DFT results

We ran r²SCAN-L on BaSiO3 (space group P212121) (+2.4% biaxial strain in the (001) plane) and found that its volume is 16.4 Å³ per atom. We ran HSE06 hybrid DFT on ordered Ga₀.₂₅Al₀.₇₅As₀.₂₅Sb₀.₇₅ (space group P3m1, No. 156) (remark: doubtful: it includes the strain energy of another functional's geometry) and found that its formation energy is -0.30 eV per atom. We ran GW (G0W0@PBE) on ordered AlP₀.₂₅As₀.₇₅ (space group Amm2, No. 38) and found that its calculated smallest direct gap is 2.025 eV. We ran GW (G0W0@r²SCAN) on Hf₂TiGeO₈ (space group Cmmm, No. 65) and found that its calculated band gap is 3.52 eV.